{"compound": "amorphous InGaZnO4", "system": "O atom (bonded to 2 In, 1 Ga and 1 Zn; 2.88 Å from the defect) at interstitial H (charge -1; as H on metal; nearest metals Ga at 1.5 Å, Zn at 2.3 Å, Ga at 2.5 Å, Ga at 2.9 Å and Zn at 3.0 Å)", "method": "r²SCAN", "remark": "not checked against measurements; a learned potential made the glass; the structure isn't a minimum in HSE06; usually not the lowest form at this charge; without the cell's charged background, about 0.2 eV higher per unit of positive charge; with the core hole its sign may differ", "initial-state O 1s core-level shift (CLS) from the mean O binding energy in the defect-free film [eV]": -0.03, "initial-state chemical shift of the O 1s XPS binding energy from the same atom's defect-free value [eV]": 0.29}
{"compound": "a-InGaZnO (In:Ga:Zn = 1:2:1)", "system": "O atom (bonded to 3 Ga; 2.60 Å from the defect) at interstitial H (charge -1; as H on metal; nearest metals Ga at 1.7 Å, Zn at 1.7 Å, Ga at 2.5 Å, Zn at 2.7 Å and Ga at 3.0 Å)", "method": "r²SCAN", "remark": "not checked against measurements; a learned potential made the glass; usually not the lowest form at this charge; includes a lasting rearrangement of the glass; without the cell's charged background, about 0.2 eV higher per unit of positive charge; with the core hole its sign may differ", "initial-state O 1s core-level shift (CLS) from the mean O binding energy in the defect-free film [eV]": 0.27, "initial-state chemical shift of the O 1s XPS binding energy from the same atom's defect-free value [eV]": 0.29}